First-principles data

- amorphous InGaZnO4, Zn atom (bonded to 5 O; to 6 O without the defect; 2.32 Å from the defect) at an O vacancy holding one H (charge +1; as H on metal; the missing O was bonded to 2 In, 1 Ga and 1 Zn; nearest metals Ga at 2.0 Å, In at 2.3 Å, Zn at 2.3 Å, In at 2.4 Å and Zn at 3.3 Å): HSE06 on r2SCAN geometries (remark: such values missed their lab check; a learned potential made the glass) ⁶⁷Zn quadrupolar coupling constant C_Q 15.9 MHz